DFT results

* Sr2Ag2Ge (C2/c), (010) surface, 8.9 Å film: HSEsol electronic DOS in a window of about ±0.2 eV centered on the Fermi energy 0.359 states/eV per atom
* cubic ZrAg₃S₄ (No. 215), point defect V_S⁰, supercell of 32 atoms: MVS electronic DOS in a window of about ±0.4 eV centered on the Fermi energy 0.523 states/eV per atom
* triclinic In₂SiS₂Se (No. 2): r2SCAN-L (remark: doubtful: it includes the strain energy of another functional's geometry) ΔHf -0.55 eV per atom
* rhombohedral CsBrF₆ (No. 166), (112̄0) slab, 14.4 Å thick layer: GGA-PBEsol electron affinity χ 4.48 eV
* Heusler FeCo₂Ge, point defect Ni_Fe, x_Ni = 25%: GGA-PBEsol electronic DOS in a window of about ±0.4 eV centered on the Fermi energy 0.858 states/eV per atom, spin polarisation of the electronic states near the Fermi level -47.32 %, M_tot per cell 17.74 μ_B, maximum local spin moment 2.782 μ_B
* Nb4SbSe8 (F-43m), (001) surface, 10.6 Å film: HSE (remark: doubtful: it includes the strain energy of another functional's geometry) surface energy γ 0.16 J/m²
* Ta6GaSb (Pm-3), Nb substituting for Ta, 1 in 24: r²SCAN electronic DOS in a window of about ±0.4 eV centered on the Fermi energy 0.922 states/eV per atom
* Na4MgZnCl4Br4 (Immm): HSE mixing energy relative to Na₂MgCl₂Br₂ and Na₂ZnCl₂Br₂ in the Cmmm structure 0.378 meV/atom